Computed values

r2SCAN's bands fitted to HSE06's (with spin-orbit coupling) run on corundum (Al2O3) finished: Eg used (HSE06+SOC) = 8.15 eV
r2SCAN's bands fitted to HSE06's (with spin-orbit coupling) run on Sn2Se3 (space group Pnma, no. 62), temperature: 300, bands: hse06, carriers: electrons, doping: 19 finished: Eg used (HSE06+SOC) = 0.46 eV
r2SCAN's bands fitted to HSE06's (with spin-orbit coupling) run on Tl2HgSnTe4 (space group I-42m) finished: Eg used (HSE06+SOC) = 0.38 eV
r2SCAN's bands fitted to HSE06's (with spin-orbit coupling) run on TiGeO3 (space group R-3) finished: Eg used (HSE06+SOC) = 1.84 eV
r2SCAN's bands fitted to HSE06's (with spin-orbit coupling) run on Ga4GeSb2Se (space group I-42m, no. 121) finished: Eg used (HSE06+SOC) = 0.58 eV
r2SCAN's bands fitted to HSE06's (with spin-orbit coupling) run on AgZn2AlSe4 (space group I-42m, no. 121) finished: Eg used (HSE06+SOC) = 2.20 eV
r2SCAN's bands fitted to HSE06's (with spin-orbit coupling) run on Cu2ZnSiSe2S2 (space group C2, no. 5) finished: Eg used (HSE06+SOC) = 2.03 eV
r2SCAN's bands fitted to HSE06's (with spin-orbit coupling) run on Y2TeSe2 (space group Immm, no. 71) finished: Eg used (HSE06+SOC) = 2.04 eV
r2SCAN's bands fitted to HSE06's (with spin-orbit coupling) run on K3As (space group P63/mmc) finished: Eg used (HSE06+SOC) = 0.83 eV
r2SCAN's bands fitted to HSE06's (with spin-orbit coupling) run on ZnAlSbTe (space group R3m, no. 160) finished: Eg used (HSE06+SOC) = 1.75 eV
r2SCAN's bands fitted to HSE06's (with spin-orbit coupling) run on CuGaSeS (space group I212121, no. 24) finished: Eg used (HSE06+SOC) = 1.72 eV
r2SCAN's bands fitted to HSE06's (with spin-orbit coupling) run on Ba3(BO3)P (space group P63/mmc, no. 194) finished: Eg used (HSE06+SOC) = 2.22 eV
r2SCAN's bands fitted to HSE06's (with spin-orbit coupling) run on ordered CuGa0.5Al0.5Te2 (space group I-4, no. 82) finished: Eg used (HSE06+SOC) = 1.52 eV
r2SCAN's bands fitted to HSE06's (with spin-orbit coupling) run on Cu2WSe4 (space group I-42m) finished: Eg used (HSE06+SOC) = 1.90 eV
r2SCAN's bands fitted to HSE06's (with spin-orbit coupling) run on Bi3AlS6 (space group P21/m, no. 11), temperature: 600, bands: hse06, carriers: holes, doping: 19 finished: Eg used (HSE06+SOC) = 1.29 eV
r2SCAN's bands fitted to HSE06's (with spin-orbit coupling) run on MgGa2SnN4 (space group I-42m) finished: Eg used (HSE06+SOC) = 2.44 eV
r2SCAN's bands fitted to HSE06's (with spin-orbit coupling) run on Ba3TaP3O (space group Pnma) finished: Eg used (HSE06+SOC) = 1.74 eV
r2SCAN's bands fitted to HSE06's (with spin-orbit coupling) run on K2Sb4S7 (space group C2/c) finished: Eg used (HSE06+SOC) = 2.06 eV
r2SCAN's bands fitted to HSE06's (with spin-orbit coupling) run on ordered Hg0.2Zn0.8S (space group R3m, no. 160) finished: Eg used (HSE06+SOC) = 1.95 eV
r2SCAN's bands fitted to HSE06's (with spin-orbit coupling) run on ordered BeGe0.5Si0.5P2 (space group I-4, no. 82) finished: Eg used (HSE06+SOC) = 1.55 eV
r2SCAN's bands fitted to HSE06's (with spin-orbit coupling) run on ZnInAsTe (space group R3m, no. 160) finished: Eg used (HSE06+SOC) = 0.94 eV
r2SCAN's bands fitted to HSE06's (with spin-orbit coupling) run on Ag2CdGeTe4 (space group I-4, no. 82) finished: Eg used (HSE06+SOC) = 0.61 eV
r2SCAN's bands fitted to HSE06's (with spin-orbit coupling) run on β-GaO(OH) finished: Eg used (HSE06+SOC) = 5.19 eV
r2SCAN's bands fitted to HSE06's (with spin-orbit coupling) run on Rb2Sn2O3 (space group I213, no. 199) finished: Eg used (HSE06+SOC) = 1.93 eV